| crystal | symmetry | system | method | remark | result |
|---|---|---|---|---|---|
| orthorhombic lithium cesium chloride (Li₂CsCl₃) | Immm | - | DFT-LDA | - | calculated minimum vertical band gap 4.945 eV |
| orthorhombic copper indium antimonide (CuInSb) | Fmmm | - | HSE06 hybrid DFT | - | N(E) within ~0.2 eV of EF 0.288 states/eV per atom |
| tetragonal Zr₆CB₅ | P4/mmm | - | r2SCAN meta-GGA | - | mass density 5.859 g/cm^3; mean nearest-neighbor separation 2.404 Å; lattice constant a 3.449 Å; cell length c 14.61 Å; mean distance d_avg of the 6 nearest atoms from the B site 2.445 Å |
| Ga3AlAs3Sb | R3m | - | PET-MAD-S 1.6 (machine-learned potential) | without LO-TO splitting | highest Γ-point phonon frequency 339 cm^-1 |
| monoclinic PbGeSTe | Cm | - | r2SCAN meta-GGA | - | V/N 28.2 Å³/atom |
| rhombohedral titanium nickel silicide (TiNiSi₄) | R3̄m | - | r2SCAN meta-GGA | - | V/N 14.6 Å³/atom |
| rhombohedral Al₄BAs₅ | R3m | - | LAK | - | electron band mass 0.15 m₀ |
| hexagonal rubidium lutetium sulfide (RbLuS₂) | P6₃/mmc | lattice parameters set to RbScS₂ values | r2SCAN meta-GGA | - | lowest optical-branch frequency at the BZ center (negative for an imaginary mode) 42.63 cm^-1; ε∞ (isotropic average) 4.745; directionally averaged long-wavelength refractive index 2.178; ne − no -0.196 |
| TlPS2Se2 | P1 | on the lattice of InPS2Se2 | r2SCAN meta-GGA | - | static k value 13.6 |
| La2Ni | I4/mcm | - | PET-OMat-S (machine-learned potential) | - | lowest optical-branch frequency at the BZ center (negative for an imaginary mode) -31.65 cm^-1 |
| orthorhombic In₅NP₃As | Imm2 | -3% axial strain along [100] at fixed cross-section | r2SCAN meta-GGA | without LO-TO splitting | highest Γ-point phonon frequency 431 cm^-1 |
| Pd4AuSn | C2/m | -1.5% uniaxial strain along [001] | SOGGA | - | N(E) within ~0.2 eV of EF 0.433 states/eV per atom; strain energy 1.743 meV atom⁻¹; axial stress under uniaxial loading (tensile positive) -2.410 GPa |
| trigonal barium iridium rhodium oxide (BaIrRhO₆) | P312 | +1% axial strain along [0001] at fixed cross-section | r2SCAN meta-GGA | - | N(E) within ~0.2 eV of EF 0.469 states/eV per atom; strain energy 0.419 meV atom⁻¹; axial stress under uniaxial loading (tensile positive) 0.937 GPa |
| trigonal rubidium potassium platinum fluoride (RbKPtF₆) | P312 | - | HSE06 hybrid DFT | doubtful: two programs disagree under PBEsol | cell length c 5.553 Å |
| tetragonal tantalum telluride (TaTe₄) | P4/mcc | - | BEEF-vdW | - | lowest optical-branch frequency at the BZ center (negative for an imaginary mode) 52.90 cm^-1 |
| RbSrH2F | P4/mmm | - | r2SCAN-L | - | hole effective mass mh* harmonically averaged over directions 0.903 m₀ |
| rhombohedral yttrium palladium telluride (Y₂PdTe) | R3m | - | OFR2 | - | E_f -1.12 eV per atom |
| AgRhPdZn | F-43m | - | RPA@r2SCAN | - | E_f -0.13 eV per atom |
| rhombohedral Zn₇S₂Se₃Te₂ | R3m | - | PET-OMAD-S (machine-learned potential) | without LO-TO splitting | highest Γ-point phonon frequency 324 cm^-1 |
| monoclinic cesium rubidium gallium sulfide (CsRbGa₂S₄) | C2 | - | DFT (PBEsol) | - | transverse elastic wave velocity in the polycrystal 1.485 km/s; Debye temperature from elastic constants 160.2 K |
| tetragonal intermetallic BaMgPt₂Al | I4̄m2 | - | SCAN | - | N(E) within ~0.2 eV of EF 0.436 states/eV per atom |
| 2H-SiC | - | uniaxial strain ε = -4.5% along [0001] | DFT (PBEsol) | - | strain energy 36.72 meV atom⁻¹; axial stress under uniaxial loading (tensile positive) -25.14 GPa |
| RbCsHgTe | F-43m | - | rMS-RPBEl | - | E_f -0.78 eV per atom |
| Ir3Cu | Pmmm | - | DFT (PBEsol) | - | Voigt-Reuss-Hill Poisson ratio ν_VRH 0.295; longitudinal acoustic velocity (polycrystalline average) 5.203 km/s; transverse elastic wave velocity in the polycrystal 2.805 km/s; Debye temperature from elastic constants 391.7 K |